Computed values

Q: What does WC give for Hg2Zn2S3Se (Cm)?
A: The electron effective mass is 0.06 electron masses.

Task: estimate the DFT-r2SCAN result for a neutral N vacancy (site 1 of 2) in Hf8C2N3 (C2/m) (26-atom cell).
Answer: density of states within about 0.4 eV of the Fermi level 0.463 states/eV per atom